Calculated properties

| formula | space group | system | method | remark | result |
|---|---|---|---|---|---|
| Ba5Ag3 | Fmmm | - | BEEF-vdW | - | average DOS within approximately ±0.4 eV of the Fermi level 1.031 states/eV per atom |
| YSc$_{2}$Pt$_{9}$ | P4/mmm | V$_{Pt}^{×}$ (site 4 of 4), 24-atom host supercell | r²SCAN | - | average DOS within approximately ±0.4 eV of the Fermi level 0.593 states/eV per atom |
| HgZn$_{2}$SeTe$_{2}$ | P3m1 | As$_{Se}$ (next to 4 Zn), 1/6 substitution | r²SCAN | - | a-axis lattice constant 4.319 angstrom; c lattice constant 21.27 angstrom; average distance from the dopant site to its 4 nearest neighbors 2.449 angstrom; atomic volume change ΔΩ/Ω$_{0}$ -0.394 % |
| LaAsS | Pnma | As$_{S}^{×}$, 48-atom simulation cell, with respect to the elemental phases | HSE | doubtful: it includes the strain energy of another functional's geometry | E$_{form}$ 2.91 eV |